First-principles data

r2SCAN predicts that the (001) surface of CaLa2Pd [#62] (9.6-Å-thick slab) has a DOS near EF (about ±0.2 eV) of 1.274 states/eV per atom.
HSE12s predicts that the (110) surface of Sc3Te2S2 [#12] (10.7-Å-thick slab) has a theoretical energy gap of 0.00 eV.
OFR2 predicts that ZrIr6Al5 [Cmmm] has a DOS near EF (about ±0.4 eV) of 0.272 states/eV per atom.
r2SCAN gives a substitutional cadmium impurity at the gallium site (site 2 of 5) in Y2PdGa7 [#115] (1/28 substitution) a ΔE_sub of 0.05 eV.
SCAN gives BaTaNO2 [#74] a hole conductivity effective mass (directional harmonic mean) of 0.329 m_0.
vdW-DF-cx gives the (100) surface of SrMoO4 [#63] (11.4-Å-thick slab) a conduction band minimum below the vacuum level of 3.33 eV.
v2-sregTM predicts that a (110) surface slab of ordered Zr0.5Ti0.5Pd (with a thickness of about 13 Å, orientation given in the ordered crystal's own axes) has a DOS near EF (about ±0.2 eV) of 1.010 states/eV per atom.
r2SCAN predicts that BaPdIn [#198] has a DOS near EF (about ±0.4 eV) of 0.619 states/eV per atom.
r2SCAN+rVV10 predicts that a substitutional cadmium impurity at the iron site (next to 8 Fe) in Fe3Si [#225] (1/24 substitution) (remark: doubtful) has a cell spin magnetic moment of 50.64 μB.
OFR2 gives the (101) surface of MoRh3Zn2 [#123] (10.9-Å-thick slab) (remark: doubtful: it includes the strain energy of another functional's geometry) an E_surf of 2.27 J m⁻².
MACE-MPA-0 (machine-learned potential) gives WSnS3Se [#44] a G_VRH of 24.25 GPa, an E_VRH of 61.24 GPa, a Poisson's ratio νH in the Hill approximation of 0.263, a longitudinal wave speed cL in a polycrystal of 3.619 km/s, a S-wave velocity of the polycrystalline material of 2.052 km/s and a θD from elastic constants of 239.0 K.
PBEsol+DMFT predicts that a substitutional gold impurity at the platinum site in MnPt2Sn4 [#166] (1/8 substitution) has a largest persistent d-electron local moment in the paramagnet of 3.605 μB and a highest instantaneous on-site magnetic moment of the d electrons of 3.730 μB.
PBEsol gives Sr2Pb4Te3Se3 [C2/m] a hole conductivity effective mass (directional harmonic mean) of 0.212 m_0 and an energy relative to the composition-weighted average of SrPb2Te3 and SrPb2Se3 in their P-3m1 forms of 20.90 meV per atom.
HSE06 gives Mn5Fe [#187] a mean atomic volume of 10.1 Å³ per atom.
r2SCAN+SOC gives the (11-20) surface of Hf2CSb [#194] (8.4-Å-thick slab) (remark: doubtful: it includes the strain energy of another functional's geometry) an E_surf of 1.76 J m⁻².
r2SCAN+rVV10 predicts that Ti substituting for Mo (site 1 of 2) in α-NiMoO4 [C2/m] (1 in 4) has a ΔE_sub of -0.14 eV.